First-principles data

[DFT-PBEsol] YNaOS (R-3m): lowest zone-centre optic mode frequency (negative when imaginary) = 106.4 cm^-1
[PET-OMat-S (machine-learned potential)] wurtzite CdSe (P63mc), -2% biaxial strain in the (10-10) plane: lowest zone-centre optic mode frequency (negative when imaginary) = 33.49 cm^-1
[DFT-r2SCAN] CrAu5 (No. 65), on the lattice of WAu5: lowest zone-centre optic mode frequency (negative when imaginary) = 53.96 cm^-1
[MACE-MPA-0 (machine-learned potential)] MgAuCuGa (No. 216): lowest zone-centre optic mode frequency (negative when imaginary) = 74.87 cm^-1
[DFT-PBEsol] KAgH3 (I4/mmm): lowest zone-centre optic mode frequency (negative when imaginary) = 81.85 cm^-1
[DFT-r2SCAN] Cu2Al2SeSTe2 (No. 5): lowest zone-centre optic mode frequency (negative when imaginary) = 60.87 cm^-1
[PET-OMAD-S (machine-learned potential)] SrAgZn2Ga (No. 44): lowest zone-centre optic mode frequency (negative when imaginary) = 52.55 cm^-1
[PET-OMat-S (machine-learned potential)] Ga2B4As3Sb3 (No. 156), -1% biaxial strain in the (0001) plane: lowest zone-centre optic mode frequency (negative when imaginary) = 43.40 cm^-1
[MACE-MPA-0 (machine-learned potential)] Cu2SnGeP4 (No. 82): lowest zone-centre optic mode frequency (negative when imaginary) = 80.86 cm^-1
[DFT-PBEsol] barium gallate (BaGa2O4) (No. 4): lowest zone-centre optic mode frequency (negative when imaginary) = 49.48 cm^-1, mean clamped-ion dielectric constant = 3.511, n_avg (long-wavelength limit, mean over directions) = 1.874
[vdW-DF-C09] rutile GeO2 (P42/mnm): lowest zone-centre optic mode frequency (negative when imaginary) = 89.39 cm^-1
[DFT-r2SCAN] KBiF4 (No. 141): lowest zone-centre optic mode frequency (negative when imaginary) = -79.85 cm^-1, mean clamped-ion dielectric constant = 2.667, n_avg (long-wavelength limit, mean over directions) = 1.633, signed birefringence (nε − nω) = 0.054